First-principles data

| crystal | symmetry | system | method | remark | result |
|---|---|---|---|---|---|
| amorphous SiO2 with a surface Si-CH3 density of 4.1 nm⁻² | - | O atom (in O2; bonded to O, and to Si of the surface) of reacted O3 (split into CH3O (with CH3 from the slab, with no bond to the surface) and O2 (on C and Si)), surface coverage 0.69 nm⁻² | r²SCAN+rVV10 | one small patch, and a learned potential made the glass; other products may be lower | O-O bond distance 1.48 Å; d(O–Si_surf) 1.66 Å; vertical distance above the highest heavy atom of the adsorbate-free surface -0.4 Å |
| m-hafnium oxide | - | oxygen interstitial, net charge 0, oxygen site of coordination number 3, defect symmetry C1 | r²SCAN | - | oxygen–oxygen bond distance in the defect centre 1.483 Å; net μ_spin 0 μB |
| InGaZnO4 (IGZO) | P2/m | aluminum–oxygen defect pair (Al_{Ga}–O_{i}), row-type Ga/Zn arrangement, net charge +1, symmetry strictly C1 but almost Cs | r²SCAN | - | oxygen–oxygen bond distance in the defect centre 1.341 Å; mean separation of the defect's aluminum atom from 4 neighbouring oxygen atoms 1.820 Å; net μ_spin 1 μB |
| β-Si3N4(0001) with 6.0 NH2 and 6.0 NH per nm² | - | O atom (in O2; bonded to O, and to Si of the surface; accepting an H bond from N) of reacted O3 (split into O2 (on Si) and H2NO (with NH2 from the slab, with no bond to the surface)), coverage 0.67 per nm² | r²SCAN+rVV10 | other products may be lower | O-O bond distance 1.39 Å; d(O–Si_surf) 1.72 Å; H···A distance as acceptor A in N–H···A 2.25 Å; vertical distance above the highest heavy atom of the adsorbate-free surface -0.1 Å |